Within DFT-HSE06, HfZrTiSiO8 [I-4] is found to have a computed band gap of 4.87 eV.

Within DFT-HSE06, a neutral native Ga interstitial in tetragonal In<sub>2</sub>GaAlTe<sub>4</sub> [I-42m, tetragonal] (32-atom cell, from the pure elements) (remark: doubtful: it includes the strain energy of another functional's geometry) is found to have a ΔE<sub>f</sub> of 0.96 eV.